formula; space group; case; functional; remark; result
Be2Ge2AsP3(11-1) surface; #5; -; band alignment (HSE06, as a correction to r²SCAN+rVV10); about 0.3 eV less on a face of like energy; OER driving force of photogenerated holes at pH 7 from HSE06 0.37 eV
KMgP(100) surface; #129; against: water; band alignment (HSE06, as a correction to r²SCAN+rVV10); about 0.5 eV less on a face of like energy; "OER driving force of photogenerated holes at pH 7 from HSE06 -1.29 eV; limiting margin by which the HSE06 band edges straddle the water redox potentials at pH 7 -1.29 eV"
Cs2NaAsBr6; Fm-3m; (111) surface; band alignment (HSE06, as a correction to r²SCAN+rVV10); about 1.0 eV more on a face of like energy; OER driving force of photogenerated holes at pH 7 from HSE06 0.38 eV